First-principles data

| formula | system | theory | remark | shift in mean XPS binding energy difference (O 1s − In 3d), referenced to crystalline In<sub>2</sub>O<sub>3</sub> [eV] | change in the mean core-level separation E<sub>b</sub>(O 1s) − E<sub>b</sub>(Ga 2p) compared with the β-Ga<sub>2</sub>O<sub>3</sub> crystal [eV] | shift in mean XPS binding energy difference (O 1s − Zn 2p), referenced to crystalline ZnO [eV] |
|---|---|---|---|---|---|---|
| low-density a-InGaZnO<sub>4</sub> model with ρ = 5.53 g·cm⁻³ | sample 7, generated by quenching, no defect introduced | LAK ΔSCF on r2SCAN geometries | such values missed their lab check; a learned potential made the glass | 0.03 | -0.31 | -0.35 |